First-principles data

MoC gate on 2.5 nm of HfO₂ over 0.7 nm of interfacial SiO₂ (2 Al in the atomic plane of the cap) by VASP (PBE) -> gate voltage at threshold 0.0588 V, log10 of the gate leakage current density -5.86 A/cm², channel sheet carrier density 8.94 10¹²/cm², effective work function (EWF) 4.27 eV
2.1 nm HfO₂ film on 0.5 nm SiO₂ with a top electrode of HfN and 3 N in the oxygen atomic layer by our DFT code (PBE) -> gate voltage at threshold -0.406 V, log10 of the gate leakage current density -0.995 A/cm², effective work function (EWF) 3.79 eV, work of separation 7.95 J/m2